Calculated properties

Calculations on Hf4PdCu [P4/mmm, #123] with GGA-PBEsol yield a density of states within about 0.4 eV of the Fermi level of 0.635 states/eV per atom.

Calculations on As replacing Ge (As(Ge)) in Ti5Ge2Bi [Fmmm, #69] (sublattice concentration 1/8) with DFT-LDA yield a density of states within about 0.4 eV of the Fermi level of 1.035 states/eV per atom.

Calculations on neutral H at an interstitial site (H(i)) in MoNi8 [I4/mmm, #139] (27 atoms/cell) with r2SCAN+rVV10 yield a density of states within about 0.4 eV of the Fermi level of 1.138 states/eV per atom.

Calculations on K2NaZnF6 [I4/m, #87] with r²SCAN yield a density of states within about 0.4 eV of the Fermi level of 0.527 states/eV per atom.

With r²SCAN, we obtain for Au replacing Rh (Au(Rh)) (site 1 of 4) in Rh8Pt3 [C2/m, #12] (sublattice concentration 1/24) a density of states within about 0.4 eV of the Fermi level of 1.469 states/eV per atom.

Calculations on ordered Hf0.4Zr0.6C [C2/m, #12] with r²SCAN yield a density of states within about 0.4 eV of the Fermi level of 0.132 states/eV per atom.

With HSE, we obtain for the neutral W vacancy (Vac(W)) (site 1 of 3) in VWN2 [P3m1, #156] (48 atoms/cell) a density of states within about 0.4 eV of the Fermi level of 0.298 states/eV per atom.

With GGA-PBEsol, we obtain for SrCa3Ir2Au2In8 [Cm, #8] a density of states within about 0.4 eV of the Fermi level of 0.455 states/eV per atom and an energy of mixing from Sr2IrAuIn4 and Ca2IrAuIn4 in the Amm2 structure of -0.518 meV/atom.

Calculations on Co replacing Pd (Co(Pd)) in NbPdSi [Pnma, #62] (sublattice concentration 1/8) with GGA-PBEsol yield a density of states within about 0.4 eV of the Fermi level of 0.579 states/eV per atom.

With vdW-DF-C09, we obtain for Ag4Cu2Al7In [Cm, #8] (dopants on mutually distant sites) a density of states within about 0.4 eV of the Fermi level of 0.341 states/eV per atom.

Calculations on Bi replacing Ba (Bi(Ba)) (10-fold site) in barium iridate (BaIrO3) [C2/c, #15] (sublattice concentration 1/6) with optB88-vdW yield a density of states within about 0.4 eV of the Fermi level of 0.536 states/eV per atom.

With r2SCAN+D3(BJ), we obtain for P replacing Te (P(Te)) in Nb3Te2 [I4/mmm, #139] (sublattice concentration 1/10) a density of states within about 0.4 eV of the Fermi level of 0.528 states/eV per atom.